Computed values

- amorphous SiO<sub>2</sub> slab bearing 4.1 OH per square nanometer of surface, band of the bend of OH bonded to Si (mixed with the Si-O stretch of OH bonded to Si; the 2nd highest in wavenumber of 3 such; one mode per cell) at the reacting site before the step O-H* + (O)2Hf(NEtMe)2* → (O)3Hf(NEtMe)* + HNEtMe (earlier: Hf(NEtMe)4 binds at O-H and loses NEtMe as HNEtMe, then the grafted group loses NEtMe as HNEtMe to another O-H), 1.5 nm² per periodic cell: GGA-PBEsol (remark: such values missed their lab check in r2SCAN+rVV10; one small patch, and a learned potential made the glass) harm. freq. 1062 cm-1